Q: What does r2SCAN+D3(BJ)-ATM give for a (110)-oriented surface of orthorhombic Bi2SeO6 (No. 68) (10.7 Å thin film)?
A: The surface energy is 0.37 J m-2.

Q: What does AM05 give for the (11-20) surface of CsInBiH (P3m1) (9.5 Å film)?
A: The surface energy is 0.32 J m-2.

Q: What does HSE06 hybrid DFT give for the (100) surface of CdSe (Pmmn) (8.6 Å film)?
A: The surface energy is 0.27 J m-2.

Task: estimate the GGA-PBEsol result for a (101)-oriented surface of tetragonal Hg2SiS4 (No. 121) (15.1 Å thin film).
Answer: surface energy 0.17 J m-2

Task: estimate the SG4 result for the (001) surface of ScRhAs (Pnma) (7.5 Å film) (remark: doubtful: it includes the strain energy of another functional's geometry).
Answer: surface energy 1.92 J m-2

Q: What does DFT-LDA give for the (110) surface of Ca5Zn4Ga (P4/mmm) (10.2 Å film) (remark: doubtful: it includes the strain energy of another functional's geometry)?
A: The surface energy is 0.80 J m-2.

Task: estimate the r2SCAN meta-GGA result for a (10-10)-oriented surface of trigonal SrLa2 (No. 164) (6.6 Å thin film).
Answer: surface energy 0.65 J m-2

Q: What does GGA-PBEsol give for a (001)-oriented surface of orthorhombic SrAg2AlSe4 (No. 23) (7.8 Å thin film)?
A: The surface energy is 0.37 J m-2.

Task: estimate the SevenNet-0 (machine-learned potential) result for a (010)-oriented surface of monoclinic ZrTiO4 (zirconium titanate) (No. 13) (5.1 Å thin film).
Answer: surface energy 0.42 J m-2

Q: What does r2SCAN meta-GGA give for a (110)-oriented surface of cubic MgTiIrAl (No. 216) (13.1 Å thin film)?
A: The surface energy is 1.92 J m-2.

Q: What does GGA-PBEsol give for a (100)-oriented surface of tetragonal TiIrAl2 (No. 119) (9.7 Å thin film)?
A: The surface energy is 2.03 J m-2.

Task: estimate the r2SCAN meta-GGA result for a (010)-oriented surface of orthorhombic Y2PdGe (No. 38) (5.8 Å thin film).
Answer: surface energy 1.49 J m-2